{"compound": "HfZrSi2O8", "space_group": "I-4m2", "system": "+3% biaxial strain in the (001) plane", "method": "SevenNet-l3i5 (machine-learned potential)", "E_strained − E_unstrained [meV per atom]": 19.73, "mean in-plane stress (negative in compression) [GPa]": 8.812}
{"compound": "ordered Sn₀.₂₅Ge₀.₇₅Te", "space_group": "Cm", "system": "+1.2% biaxial strain in the (001) plane", "method": "DFT-PBEsol", "E_strained − E_unstrained [meV per atom]": 1.537, "mean in-plane stress (negative in compression) [GPa]": 0.790}
{"compound": "SnPtCo2O4", "space_group": "C2/m", "system": "+1.6% biaxial strain in the (001) plane", "method": "PET-OMAD-S (machine-learned potential)", "E_strained − E_unstrained [meV per atom]": 6.045, "mean in-plane stress (negative in compression) [GPa]": 5.549}
{"compound": "HfZrGe₂O₈", "space_group": "I-4", "system": "-1% uniaxial strain along [110]", "method": "MACE-MPA-0 (machine-learned potential)", "E_strained − E_unstrained [meV per atom]": 0.925, "longitudinal stress in uniaxial tension (+) or compression (−) [GPa]": -2.707}
{"compound": "In₃P₂As", "space_group": "P3m1", "system": "+0.75% biaxial strain in the (0001) plane", "method": "GFN1-xTB (tight binding)", "E_strained − E_unstrained [meV per atom]": 1.004, "mean in-plane stress (negative in compression) [GPa]": 0.791}
{"compound": "CsRbHfF₆", "space_group": "P3m1", "system": "+2% uniaxial strain along [11-20]", "method": "DFT-PBE", "E_strained − E_unstrained [meV per atom]": 0.594, "longitudinal stress in uniaxial tension (+) or compression (−) [GPa]": 0.477}
{"compound": "TaNbCo6", "space_group": "P-6m2", "system": "-1.5% uniaxial strain along [11-20]", "method": "PET-OMat-S (machine-learned potential)", "E_strained − E_unstrained [meV per atom]": 2.400, "longitudinal stress in uniaxial tension (+) or compression (−) [GPa]": -4.330}
{"compound": "rutile SnO2", "space_group": "P42/mnm", "system": "+2% biaxial strain in the (110) plane", "method": "SevenNet-0 (machine-learned potential)", "E_strained − E_unstrained [meV per atom]": 13.09, "mean in-plane stress (negative in compression) [GPa]": 7.993}
{"compound": "Ga3AlN4", "space_group": "Pm", "system": "-3% biaxial strain in the (001) plane", "method": "PET-OMAD-S (machine-learned potential)", "E_strained − E_unstrained [meV per atom]": 24.05, "mean in-plane stress (negative in compression) [GPa]": -11.81}
{"compound": "ordered TiSe₁.₅S₀.₅", "system": "atomically thin sheet, +4.5% biaxial strain in its plane", "method": "DFT-r2SCAN", "E_strained − E_unstrained [meV per atom]": 43.28, "average in-plane stress (tensile positive) [N/m]": 4.335}
{"compound": "Pt₃PdSi₄", "space_group": "Pm", "system": "+2% biaxial strain in the (010) plane", "method": "MACE-MPA-0 (machine-learned potential)", "E_strained − E_unstrained [meV per atom]": 8.182, "mean in-plane stress (negative in compression) [GPa]": 4.262}
{"compound": "ordered Sb₂S₁.₅Se₁.₅", "space_group": "Pmc2₁", "system": "+3.6% uniaxial strain along [001]", "method": "MACE-MPA-0+D3(BJ) (machine-learned potential)", "E_strained − E_unstrained [meV per atom]": 2.829, "longitudinal stress in uniaxial tension (+) or compression (−) [GPa]": 0.914}
{"compound": "TiGeSiO6", "space_group": "P2", "system": "-1% biaxial strain in the (001) plane", "method": "MACE-MPA-0 (machine-learned potential)", "E_strained − E_unstrained [meV per atom]": 1.351, "mean in-plane stress (negative in compression) [GPa]": -1.277}
{"compound": "LiHg₃", "space_group": "P6₃/mmc", "system": "+2.4% biaxial strain in the (0001) plane", "method": "DFT-PBEsol", "remark": "doubtful", "E_strained − E_unstrained [meV per atom]": 3.046}
{"compound": "Ti₄AgCu₃", "space_group": "Amm2", "system": "-1% biaxial strain in the (001) plane", "method": "PET-MAD-S 1.6 (machine-learned potential)", "E_strained − E_unstrained [meV per atom]": 1.364, "mean in-plane stress (negative in compression) [GPa]": -1.455}
{"compound": "MgZn₂O₃", "space_group": "Cmc2₁", "system": "-1% uniaxial strain along [010]", "method": "rigid-ion Morse (force field)", "E_strained − E_unstrained [meV per atom]": 0.356, "longitudinal stress in uniaxial tension (+) or compression (−) [GPa]": -0.954}
{"compound": "orthorhombic Ba₂In₂O₅", "system": "-2% uniaxial strain along [100]", "method": "DFT-PBEsol", "E_strained − E_unstrained [meV per atom]": 1.962, "longitudinal stress in uniaxial tension (+) or compression (−) [GPa]": -1.774}
{"compound": "rock-salt AgCl", "space_group": "Fm-3m", "system": "-3% biaxial strain in the (110) plane", "method": "PBE+D3(BJ)", "E_strained − E_unstrained [meV per atom]": 4.432, "mean in-plane stress (negative in compression) [GPa]": -1.127}
{"compound": "Cd4SSe2Te", "space_group": "Pmm2", "system": "-2% uniaxial strain along [010]", "method": "Stillinger-Weber (force field)", "E_strained − E_unstrained [meV per atom]": 2.522, "longitudinal stress in uniaxial tension (+) or compression (−) [GPa]": -1.423}
{"compound": "zinc-blende GaSb", "space_group": "F-43m", "system": "+3% biaxial strain in the (001) plane", "method": "DFT-PBEsol", "E_strained − E_unstrained [meV per atom]": 11.80, "mean in-plane stress (negative in compression) [GPa]": 2.231}
{"compound": "Fe₃Co₇", "space_group": "Amm2", "system": "+1% biaxial strain in the (001) plane", "method": "EAM (force field)", "E_strained − E_unstrained [meV per atom]": 1.516, "mean in-plane stress (negative in compression) [GPa]": 2.209}
{"compound": "ZrTaCoSi₂", "space_group": "I-4m2", "system": "-3% biaxial strain in the (001) plane", "method": "PET-OMat-S (machine-learned potential)", "E_strained − E_unstrained [meV per atom]": 28.86, "mean in-plane stress (negative in compression) [GPa]": -9.952}
{"compound": "TiMo₃N₂", "space_group": "Imm2", "system": "+1% biaxial strain in the (001) plane", "method": "PET-MAD-S 1.6 (machine-learned potential)", "E_strained − E_unstrained [meV per atom]": 3.236, "mean in-plane stress (negative in compression) [GPa]": 4.282}
{"compound": "Al₁₂Sb₃PAs₈", "space_group": "Cm", "system": "+1.5% biaxial strain in the (001) plane", "method": "DFT-PBE", "E_strained − E_unstrained [meV per atom]": 3.907, "mean in-plane stress (negative in compression) [GPa]": 1.684}
{"compound": "In₂AlGaO₆", "space_group": "R3", "system": "-2% biaxial strain in the (0001) plane", "method": "DFT-PBE", "E_strained − E_unstrained [meV per atom]": 11.79, "mean in-plane stress (negative in compression) [GPa]": -8.474}
{"compound": "β-Mn₂V₂O₇", "space_group": "C2/m", "system": "+2% biaxial strain in the (100) plane", "method": "PET-OMat-S (machine-learned potential)", "E_strained − E_unstrained [meV per atom]": 3.467, "mean in-plane stress (negative in compression) [GPa]": 2.157}
{"compound": "ordered Si₀.₅Ge₀.₅", "space_group": "Imm2", "system": "-1.5% biaxial strain in the (001) plane", "method": "DFT (LDA)", "E_strained − E_unstrained [meV per atom]": 4.938, "mean in-plane stress (negative in compression) [GPa]": -2.461}
{"compound": "TiMoSe₂S₂", "space_group": "P-6m2", "system": "-3% biaxial strain in the (0001) plane, other dimensions held", "method": "GFN1-xTB (tight binding)", "remark": "doubtful: it relaxed to a cell whose proportions differ from the given one's by over 8%", "E_strained − E_unstrained [meV per atom]": 17.07, "mean in-plane stress (negative in compression) [GPa]": -5.249}
{"compound": "ordered GaAs₀.₇₅Sb₀.₂₅", "space_group": "R3m", "system": "-1.6% biaxial strain in the (0001) plane", "method": "DFT-r2SCAN", "E_strained − E_unstrained [meV per atom]": 6.367, "mean in-plane stress (negative in compression) [GPa]": -2.616}
{"compound": "W₂MoS₃Se₃", "space_group": "Cm", "system": "+0.8% biaxial strain in the (001) plane", "method": "PBE+D3(BJ)", "E_strained − E_unstrained [meV per atom]": 0.879, "mean in-plane stress (negative in compression) [GPa]": 1.120}
{"compound": "ordered GaP₀.₆As₀.₄", "space_group": "R3m", "system": "-2.25% biaxial strain in the (0001) plane, other dimensions held", "method": "GFN1-xTB (tight binding)", "E_strained − E_unstrained [meV per atom]": 12.18, "mean in-plane stress (negative in compression) [GPa]": -3.962}
{"compound": "Hf₂Ti₃CN₄", "space_group": "R3m", "system": "-3% biaxial strain in the (0001) plane", "method": "MACE-MPA-0 (machine-learned potential)", "E_strained − E_unstrained [meV per atom]": 32.87, "mean in-plane stress (negative in compression) [GPa]": -17.11}